Calculated properties

## Pb5S3SeTe [#160]
MACE-MPA-0 (machine-learned potential) results
remark: without LO-TO splitting
ω_max(Γ): 240 cm^-1

## HgZn5Se6 [#6]
r2SCAN meta-GGA results
lattice parameter along the a axis: 7.047 Å
lattice parameter b: 4.058 Å
c: 9.975 Å

## RuCuAl4 [#97], (100)-oriented surface, 8.9 Å film
r²SCAN+SOC results
remark: doubtful: it includes the strain energy of another functional's geometry
surface energy σ: 1.77 J m-2

## ScNbSi4 [Amm2], (010) surface, 5.5 Å film
DFT (PBE) results
mean NN distance: 2.538 Å
geometric slab thickness excluding atomic radii: 4.000 Å
min. internuclear distance: 2.401 Å

## InHCl2 [#123]
DFT (PBEsol) results
volume: 24.5 Å3/atom

## Cd2SSe [R3m], (11-20) surface, 6.3 Å film
DFT (PBEsol) results
E_vac − E_CBM: 4.14 eV

## platinum (Pt), (001)-oriented surface, 17.9 Å film
MACE-MPA-0 (machine-learned potential) results
surface energy σ: 2.04 J m-2
experimental value: Pt (Fm-3m): mean surface energy = 2.28 J/m² (at the melting point)

## cubic BaCl2 [Fm-3m]
DFT-LDA results
formation energy from the elements: -2.80 eV per atom
experimental value: BaCl2 (Pnma): formation enthalpy = -858.6 kJ/mol, or -2.966 eV/atom

## CuAl6 [#12], neutral point defect Cu_Al (site 3 of 3), 35-atom cell
DFT (PBEsol) results
density of states within about 0.4 eV of the Fermi energy: 0.397 states/eV per atom

## ZnCr2O2Se2 [#8]
DFT (PBEsol) results
highest spin magnetic moment among all atomic sites: 2.499 Bohr magnetons

## NbSiC2 [#160]
DFT (PBEsol) results
volume: 12.1 Å3/atom

## FeNiB2 [#11], (010)-oriented surface, 7.5 Å film
DFT-LDA results
remark: doubtful
E_vac − E_CBM: 5.42 eV